DFT results

## Ti diffusion along the coincidence interface of Ir(111) with Ti-terminated TiN(111), matched at 16:13 surface cells, rotated by 13.9°, TiN strained by 0.8% and 0.8%
DFT (r2SCAN) results
remark: this method missed its lab check; an idealized interface; metastable, as the host can rebuild around the defect
diffusion activation energy along [-101], including any defect formation: 3.86 eV
diffusion activation energy along [1-21], including any defect formation: 3.86 eV
change in diffusion activation energy from bulk to boundary (direction of lowest activation energy): -0.57 eV
activation energy of the triple product sδD_gb minus that of bulk diffusion (easiest direction): -0.39 eV

## H diffusion along the Σ5 (210)[001] symmetric tilt grain boundary in fcc Au
DFT (r2SCAN) results
remark: this method missed its lab check
diffusion activation energy along [001], including any defect formation: 0.20 eV
diffusion activation energy along [1-20], including any defect formation: 0.22 eV
change in diffusion activation energy from bulk to boundary (direction of lowest activation energy): 0.03 eV
activation energy of the triple product sδD_gb minus that of bulk diffusion (easiest direction): -0.35 eV

## grain-boundary diffusion of Sn along the (11-21)[1-100] symmetric tilt boundary of hcp Ru
RPBE results
remark: the same calculation in r2SCAN missed its lab check
diffusion activation energy along [1-100], including any defect formation: 2.97 eV
diffusion activation energy along [11-2-6], including any defect formation: 2.97 eV
change in diffusion activation energy from bulk to boundary (direction of lowest activation energy): -1.48 eV
activation energy of the triple product sδD_gb minus that of bulk diffusion (easiest direction): -1.98 eV

## W diffusion along the Σ13 (431)[-111] symmetric tilt grain boundary in bcc Mo
RPBE results
remark: the same calculation in r2SCAN missed its lab check
diffusion activation energy along [-111], including any defect formation: 2.70 eV
diffusion activation energy along [2-57], including any defect formation: 2.70 eV
change in diffusion activation energy from bulk to boundary (direction of lowest activation energy): -1.51 eV
activation energy of the triple product sδD_gb minus that of bulk diffusion (easiest direction): -1.50 eV

## B migration along the Σ5 (210)[001] symmetric tilt grain boundary in fcc Rh
RPBE results
remark: the same calculation in r2SCAN missed its lab check
diffusion activation energy along [001], including any defect formation: 1.32 eV
diffusion activation energy along [1-20], including any defect formation: 1.83 eV
change in diffusion activation energy from bulk to boundary (direction of lowest activation energy): -0.73 eV
activation energy of the triple product sδD_gb minus that of bulk diffusion (easiest direction): -1.76 eV

## C diffusion along the Σ17 (410)[001] symmetric tilt grain boundary in fcc Cu
RPBE results
remark: the same calculation in r2SCAN missed its lab check
diffusion activation energy along [001], including any defect formation: 0.63 eV
diffusion activation energy along [1-40], including any defect formation: 1.25 eV
change in diffusion activation energy from bulk to boundary (direction of lowest activation energy): -0.43 eV
activation energy of the triple product sδD_gb minus that of bulk diffusion (easiest direction): -1.18 eV

## migration of Cl atoms through the bulk iridium lattice
DFT (r2SCAN) results
remark: this method missed its lab check
diffusion activation energy Q, including any defect formation: 3.19 eV

## diffusive transport of nitrogen along the Σ5[001](310) symmetric tilt GB in tungsten (bcc)
RPBE results
remark: the same calculation in r2SCAN missed its lab check
diffusion activation energy along [001], including any defect formation: 1.10 eV
diffusion activation energy along [1-30], including any defect formation: 1.38 eV
change in diffusion activation energy from bulk to boundary (direction of lowest activation energy): 0.42 eV
activation energy of the triple product sδD_gb minus that of bulk diffusion (easiest direction): -1.85 eV